According to r2SCAN+U, CoFeVO5 (P-1) has a calculated density of 4.53 g/cm^3 and an E_hull (compound itself excluded from the hull) of 9 meV per atom.